Calculated properties

- hexagonal La2O3 in P-3m1, #164, Gd substituting for La (GdLa): r2SCAN meta-GGA shortest Gd–O bond length, q = +2 2.21 Å, off-center displacement of Gd (charge state +2) 0.32 Å